Calculated properties

Within r²SCAN, SrRhPdGe2 (#119) is found to have a unscreened plasma energy of free electrons of 4.42 eV, a least unscreened plasma energy over polarisations of 4.20 eV, a lowest plasmon of 14.06 eV, a plasmonic quality −ε1/ε2 at 633 nm of 0.26, a sunlight absorbed by an opaque piece of 44 % and a daylight through a 10 nm film of 43 %. HfIr2 (C2/m) was studied in r²SCAN, where its mean interband ε2 from 800 to 2500 nm equals 35. Within r2SCAN+U, K5NaCe2(SO4)6 (#12) is found to have a nearest neighbours (S–O) of 1.46 Å, a nearest neighbours (Na–O) of 2.33 Å, a nearest neighbours (Ce–O) of 2.49 Å and a nearest neighbours (K–O) of 2.70 Å. ScCr(BO3)2 (#148) was studied in r2SCAN+U, where its electron effective mass equals 1.50 electron masses.